formula; symmetry; method; result
NH4V(NH3)O(PO4); P21; r2SCAN+U+rVV10; "elastic tensor component C44 20.4 GPa; elastic tensor component C55 26.9 GPa; elastic tensor component C66 32.0 GPa; elastic tensor component C15 2.5 GPa; elastic tensor component C25 5.4 GPa; elastic tensor component C35 7.2 GPa"
bismuth magnesium titanate; P1; r²SCAN; "elastic tensor component C44 39.4 GPa; elastic tensor component C55 38.4 GPa; elastic tensor component C66 39.8 GPa; elastic tensor component C14 -0.9 GPa; elastic tensor component C15 15.9 GPa; elastic tensor component C16 -4.0 GPa"